Simulation summary

Br2Cl2Rb2Zn (space group I4/mmm, #139) | DFT (LDA) | lowest q = 0 optical phonon frequency ν_opt (minus sign if imaginary) 54.03 cm^-1
Au2CuTe4Ti (space group I-42m, #121) | PET-MAD-S 1.6 (machine-learned potential) | lowest q = 0 optical phonon frequency ν_opt (minus sign if imaginary) 22.95 cm^-1
C10H24Cu2N4O8 (space group P-1, #2), at 4 gigapascals | r2SCAN+D3(BJ) (remark: not the ground state) | lowest q = 0 optical phonon frequency ν_opt (minus sign if imaginary) 82.71 cm^-1
coronene (C24H12), at 3 gigapascals | HSE06+D3(BJ) | lowest q = 0 optical phonon frequency ν_opt (minus sign if imaginary) 54.76 cm^-1
ordered Mg0.5Zn0.5S0.5Se0.5 (space group Pm, #6), biaxially strained by -0.8% in the (001) plane | DFT (PBEsol) | lowest q = 0 optical phonon frequency ν_opt (minus sign if imaginary) 55.98 cm^-1 | average ε∞ 5.495 | direction-averaged n(0) 2.344
Au2Ca2F2STe (space group P4mm, #99) | vdW-DF3-opt1 | lowest q = 0 optical phonon frequency ν_opt (minus sign if imaginary) -82.67 cm^-1
Cr3RuTa2 (space group R-3m, #166) | PET-OMat-S (machine-learned potential) | lowest q = 0 optical phonon frequency ν_opt (minus sign if imaginary) 110.8 cm^-1
ordered RuNiCuAl0.5Ga0.5 (space group P4mm, #99) | PET-OMat-S (machine-learned potential) | lowest q = 0 optical phonon frequency ν_opt (minus sign if imaginary) 88.37 cm^-1
Ag4Au (space group I4/m, #87) | DFT (PBEsol) | lowest q = 0 optical phonon frequency ν_opt (minus sign if imaginary) 92.97 cm^-1
ordered RuGe0.5Si0.5 (space group P21, #4) | MACE-MPA-0 (machine-learned potential) | lowest q = 0 optical phonon frequency ν_opt (minus sign if imaginary) 122.3 cm^-1
HfLaO6P (space group P312, #149) | MACE-MPA-0 (machine-learned potential) | lowest q = 0 optical phonon frequency ν_opt (minus sign if imaginary) 94.55 cm^-1
In2LaPt (space group Cmcm, #63) | PET-MAD-S 1.6 (machine-learned potential) | lowest q = 0 optical phonon frequency ν_opt (minus sign if imaginary) 57.01 cm^-1